Computed values

r²SCAN predicts that ZrOsB [P-62m] has a calculated bandgap energy of 0.0 eV. HSE06+D3 gives GeSi11C12 [Pm] a calculated bandgap energy of 3.1 eV.